Calculated properties

- Al<sub>3</sub>Hf intermetallic (space group No. 139), free-standing [110] nanowire (d = 0.48 nm), D0₂₂ structure, 6 atoms per repeat, Al<sub>4</sub>Hf<sub>2</sub>: PBEsol on rescaled r2SCAN geometries (remark: partly reconstructed from the ideal cut) maximum magnetic moment per atomic site 0.36 μB, minimum atomic magnetic moment m<sub>min</sub> (negative when opposite to the largest moment) -0.01 μB, Σμ_i over all atoms in the 6-atom cell 0.74 μB
- hafnium disilicide (space group No. 63), free-standing [001] nanowire (d = 0.92 nm), 15-atom Hf<sub>5</sub>Si<sub>10</sub> repeat unit: RPBE on rescaled r2SCAN geometries (remark: partly reconstructed from the ideal cut) maximum magnetic moment per atomic site 0.27 μB, minimum atomic magnetic moment m<sub>min</sub> (negative when opposite to the largest moment) -0.01 μB, Σμ_i over all atoms in the 15-atom cell 0.43 μB
- cobalt metal (space group No. 194), free-standing (0001) nanofilm (thickness 0.79 nm), slab of 4 atomic layers, ordered Cl adlayer (9.6 atoms/nm²) on the top surface: RPBE on rescaled PBEsol geometries (remark: a lower magnetic state may have been missed) maximum magnetic moment per atomic site 1.78 μB, minimum atomic magnetic moment m<sub>min</sub> (negative when opposite to the largest moment) 0.06 μB, Σμ_i over all atoms in the 9-atom cell 13.85 μB
- vanadium disilicide (space group No. 180), free-standing [2-1-10] nanowire (d = 0.97 nm), 27-atom V<sub>9</sub>Si<sub>18</sub> repeat unit: DFT-r2SCAN (remark: partly reconstructed from the ideal cut; magnetic here, unlike the bulk, perhaps spuriously) maximum magnetic moment per atomic site 1.73 μB, minimum atomic magnetic moment m<sub>min</sub> (negative when opposite to the largest moment) -0.53 μB, Σμ_i over all atoms in the 27-atom cell 4.92 μB
- ditantalum silicide (space group No. 140), free-standing [001] nanowire (d = 0.98 nm), 24-atom Ta<sub>16</sub>Si<sub>8</sub> repeat unit: PBEsol on rescaled r2SCAN geometries (remark: partly reconstructed from the ideal cut; functionals differ widely on its moments; another spin state competes) maximum magnetic moment per atomic site 0.09 μB, minimum atomic magnetic moment m<sub>min</sub> (negative when opposite to the largest moment) 0.00 μB, Σμ_i over all atoms in the 24-atom cell 0.25 μB
- titanium (space group No. 194), free-standing (0001) nanofilm (thickness 0.93 nm), 4-layer slab: RPBE on rescaled r2SCAN geometries (remark: the relaxation wasn't fully converged; functionals differ widely on its moments) maximum magnetic moment per atomic site 0.67 μB, minimum atomic magnetic moment m<sub>min</sub> (negative when opposite to the largest moment) -0.11 μB, Σμ_i over all atoms in the 4-atom cell 1.12 μB
- titanium trialuminide (space group No. 139), free-standing [110] nanowire (d = 0.86 nm), D0₂₂ structure, 20 atoms per repeat, Al<sub>15</sub>Ti<sub>5</sub>: DFT-r2SCAN (remark: magnetic here, unlike the bulk, perhaps spuriously; a lower magnetic state may have been missed) maximum magnetic moment per atomic site 1.60 μB, minimum atomic magnetic moment m<sub>min</sub> (negative when opposite to the largest moment) -1.22 μB, Σμ_i over all atoms in the 20-atom cell 1.46 μB
- RuTi intermetallic (space group No. 221), cleavage fracture on (100) planes, fracture surfaces ending in Ti and Ru layers respectively, originally 1.53 Å apart: DFT-r2SCAN (remark: r2SCAN probably overstates the clean faces' magnetism) max. atomic magnetic moment (rigid opening displacement δ = 1.9 Å) 0.47 μB, max. atomic magnetic moment (rigid opening displacement δ = 2.6 Å) 0.61 μB, max. atomic magnetic moment (rigid opening displacement δ = 3.6 Å) 0.72 μB, maximum atomic moment m<sub>max</sub> in the large-separation limit of rigid cleavage 0.76 μB
- aluminium nitride (space group No. 186), cleavage fracture on a (10-10) plane decorated with C_N substitutional defects, wurtzite, 1.62 C atoms/nm² (1 per 4 primitive surface cells), charge-neutral supercell, cleaved across an interlayer spacing of 1.79 Å, both faces terminated by Al and N: DFT-r2SCAN max. atomic magnetic moment (rigid opening displacement δ = 0.25 Å) 0.35 μB, max. atomic magnetic moment (rigid opening displacement δ = 0.45 Å) 0.35 μB, max. atomic magnetic moment (rigid opening displacement δ = 0.65 Å) 0.34 μB, max. atomic magnetic moment (rigid opening displacement δ = 0.9 Å) 0.34 μB, max. atomic magnetic moment (rigid opening displacement δ = 1.4 Å) 0.36 μB, max. atomic magnetic moment (rigid opening displacement δ = 2.2 Å) 0.39 μB
- aluminum monophosphide (space group No. 216), cleavage fracture on (100) planes, fracture surfaces ending in Al and P layers respectively, originally 1.37 Å apart: DFT-r2SCAN (remark: may depend on the slab's thickness) maximum atomic moment m<sub>max</sub> in the large-separation limit of rigid cleavage 0.18 μB